DFT results

1. Ag$_2$CdSnSSe$_3$ (Cm), tellurium-for-selenium substitution (TeSe) (site 2 of 2), substituted fraction x = 1/12: LDA calculated gap between filled and empty levels 0.000 eV
2. SnGeSi6 (Pmm2), C substituting for Ge, 1 in 4: GGA-PBEsol calculated gap between filled and empty levels 0.000 eV
3. InGa$_6$As$_6$Sb (Cm), silicon-for-gallium substitution (SiGa) (site 5 of 6), substituted fraction x = 1/18: LDA calculated gap between filled and empty levels 0.000 eV
4. Sr$_2$RuTlO$_6$ (C2/m): r²SCAN+rVV10 (remark: not the ground state) calculated gap between filled and empty levels 0.183 eV
5. Cs$_2$CaCl$_2$I$_2$ (I4/mmm), sulfur-for-chlorine substitution (SCl), substituted fraction x = 1/10: DD-r²SCANH calculated gap between filled and empty levels 3.892 eV, net spin moment of the cell 1 μB, largest spin moment on one atom 0.516 μB
6. Mg$_3$Nb$_6$O$_{11}$ (P-3m1), molybdenum-for-niobium substitution (MoNb), substituted fraction x = 1/12: vdW-DF-cx calculated gap between filled and empty levels 0.000 eV
7. In$_6$TeS$_3$Se$_2$ (P3m1), arsenic-for-sulfur substitution (AsS) (site 2 of 3), substituted fraction x = 1/9: rVV10 calculated gap between filled and empty levels 0.000 eV
8. Cu$_2$SO$_5$ (C2/m), bismuth-for-copper substitution (BiCu) (4-fold site), x_Bi = 25%: HSE06 calculated gap between filled and empty levels 1.668 eV, net spin moment of the cell 2 μB, largest spin moment on one atom 0.741 μB
9. Ga$_7$AlTe$_4$Se$_4$ (P3m1), neutral gallium monovacancy (VGa) (site 3 of 7), supercell of 48 atoms: r²SCAN calculated gap between filled and empty levels 0.000 eV
10. Al$_3$NP$_2$ (P-4m2), silicon-for-phosphorus substitution (SiP) (site 3 of 3), substituted fraction x = 1/16: HISS calculated gap between filled and empty levels 0.000 eV, largest spin moment on one atom 0.322 μB
11. B$_4$P$_3$As (P3m1), neutral phosphorus-on-boron antisite (PB) (site 1 of 4), supercell of 32 atoms: mBEEF calculated gap between filled and empty levels 0.000 eV
12. eulytine (bismuth orthosilicate), cobalt-for-bismuth substitution (CoBi), substituted fraction x = 1/8: HISS calculated gap between filled and empty levels 3.048 eV, net spin moment of the cell 4 μB, largest spin moment on one atom 3.077 μB
13. Sc$_2$Pd (Fd-3m), cobalt-for-palladium substitution (CoPd), substituted fraction x = 1/8: HSE06 calculated gap between filled and empty levels 0.000 eV
14. Sn$_3$Ge$_3$Se$_5$Te (P3m1), antimony-for-tin substitution (SbSn) (site 2 of 3), substituted fraction x = 1/9: HSE06 calculated gap between filled and empty levels 0.000 eV
15. MnI$_2$O$_6$ (P2$_1$), nitrogen-for-oxygen substitution (NO) (site 6 of 6), x_N = 8.33%: DD-r²SCANH (remark: not the ground state) calculated gap between filled and empty levels 2.233 eV, net spin moment of the cell 9 μB, largest spin moment on one atom 4.568 μB
16. In$_2$BiSbTe$_4$ (P2/m), neutral indium monovacancy (VIn) (site 2 of 2), supercell of 32 atoms: HSE06 calculated gap between filled and empty levels 0.000 eV
17. NaAuS2O8 (P21/c), neutral O vacancy (site 1 of 4), 48-atom cell: GGA-PBEsol calculated gap between filled and empty levels 1.590 eV
18. orthorhombic beryllium silicon nitride (Pna2$_1$), germanium-for-beryllium substitution (GeBe), substituted fraction x = 1/8: GW (G₀W₀@r²SCAN) calculated gap between filled and empty levels 2.775 eV
19. Al$_7$P$_5$As$_2$ (R3m), germanium-for-arsenic substitution (GeAs) (site 1 of 2), substituted fraction x = 1/8: HSE06 calculated gap between filled and empty levels 0.000 eV
20. cinnabar cadmium(II) telluride (P3$_1$21), nickel-for-cadmium substitution (NiCd), x_Ni = 16.7%: HSE06 (remark: doubtful: the moment doesn't fit the electron count, so bands are partly filled on this k-mesh) calculated gap between filled and empty levels 0.000 eV, net spin moment of the cell 1.25 μB, largest spin moment on one atom 1.074 μB
21. gallium monosulfide (R-3m), vanadium-for-sulfur substitution, x_V = 7.14%: HSE06+D3(BJ) calculated gap between filled and empty levels 0.936 eV, net spin moment of the cell 5 μB, largest spin moment on one atom 3.178 μB
22. ordered Sn$_{0.3}$Ge$_{0.3}$Si$_{0.4}$ (Cm), neutral germanium monovacancy (VGe) (next to 1 Ge, 1 Si and 2 Sn), supercell of 30 atoms: SCAN calculated gap between filled and empty levels 0.000 eV
23. NaAgF$_4$ (I4/mcm), neutral sodium-on-silver antisite (NaAg), supercell of 24 atoms: GGA-PBEsol (remark: doubtful: the cell, or its vacuum, may be too small for this result) calculated gap between filled and empty levels 0.031 eV
24. Pb$_6$SnSe$_4$Te$_3$ (Cm), neutral tellurium-on-selenium antisite (TeSe) (site 2 of 4), supercell of 42 atoms: LDA calculated gap between filled and empty levels 0.181 eV
25. Ga4Al3N5P2 (Cm), Si substituting for Ga (site 3 of 4), 1 in 8: HSE06 calculated gap between filled and empty levels 0.000 eV
26. ordered Si$_{0.5}$Ge$_{0.25}$Sn$_{0.25}$ (P1): LDA calculated gap between filled and empty levels 0.000 eV
27. RuSe2 (C2/m): HSE06+D3(BJ) calculated gap between filled and empty levels 0.139 eV, calculated widest gap near the Fermi level 0.545 eV [expt.: RuSe2 (Pa-3): optical gap = 1.0 eV (300 K, direct)]
28. Cd$_5$Hg$_2$Te$_7$ (Cm), neutral mercury-on-tellurium antisite (HgTe) (site 6 of 7), supercell of 42 atoms: HSE06 calculated gap between filled and empty levels 0.000 eV, net spin moment of the cell 0.000 μB, largest spin moment on one atom 0.062 μB
29. In$_5$GaSb$_6$ (Pmm2), tin-for-antimony substitution (SnSb) (site 3 of 4), substituted fraction x = 1/12: HSE06 calculated gap between filled and empty levels 0.000 eV
30. germanium disulphide (Fdd2), iridium-for-germanium substitution (IrGe) (site 1 of 2), x_Ir = 8.33%: GGA-PBEsol calculated gap between filled and empty levels 0.371 eV
31. Ga$_4$Al$_3$P$_7$ (I-4m2), silicon-for-phosphorus substitution (SiP) (site 3 of 4), x_Si = 14.3%: N12 calculated gap between filled and empty levels 0.000 eV
32. Ba2CuTeO6 (I4/mmm), Nb substituting for Te, 1 in 4: HSE06 calculated gap between filled and empty levels 0.000 eV, net spin moment of the cell 5 μB, largest spin moment on one atom 0.896 μB